First-principles data

Calculations on Hf3Nb2Sn3 [P63/mcm] with r2SCAN yield an optical reflectivity R at 450 nm of 44 %, an optical reflectivity R at 550 nm of 54 %, an optical reflectivity R at 633 nm of 56 % and an optical reflectivity R at 650 nm of 55 %.
With r2SCAN, we obtain for La4YAg5 [P4/mmm] an optical reflectivity R at 450 nm of 45 %, an optical reflectivity R at 550 nm of 46 %, an optical reflectivity R at 633 nm of 52 % and an optical reflectivity R at 650 nm of 53 %.
Calculations on tetragonal ZrNbO4 [I4_1md] with r2SCAN yield an optical reflectivity R at 450 nm of 10 %, an optical reflectivity R at 550 nm of 8 %, an optical reflectivity R at 633 nm of 9 % and an optical reflectivity R at 650 nm of 8 %.
Calculations on Y3Bi2Se [Immm] with r2SCAN+rVV10 yield an optical reflectivity R at 450 nm of 37 %, an optical reflectivity R at 550 nm of 38 %, an optical reflectivity R at 633 nm of 35 % and an optical reflectivity R at 650 nm of 34 %.
Calculations on monoclinic Sc6AsP3S2 [C2/m] with r2SCAN yield an optical reflectivity R at 450 nm of 36 %, an optical reflectivity R at 550 nm of 32 %, an optical reflectivity R at 633 nm of 30 % and an optical reflectivity R at 650 nm of 30 %.
Calculations on monoclinic Ti2Nb3Sn2 [C2/m] with r2SCAN yield an optical reflectivity R at 450 nm of 51 %, an optical reflectivity R at 550 nm of 53 %, an optical reflectivity R at 633 nm of 56 % and an optical reflectivity R at 650 nm of 56 %.
Calculations on orthorhombic Y2InAl [Amm2] with r2SCAN yield an optical reflectivity R at 450 nm of 37 %, an optical reflectivity R at 550 nm of 45 %, an optical reflectivity R at 633 nm of 48 % and an optical reflectivity R at 650 nm of 49 %.
Calculations on Sc2Cu4As5 [I4/mmm] with r2SCAN yield an optical reflectivity R at 450 nm of 46 %, an optical reflectivity R at 550 nm of 47 %, an optical reflectivity R at 633 nm of 55 % and an optical reflectivity R at 650 nm of 56 %.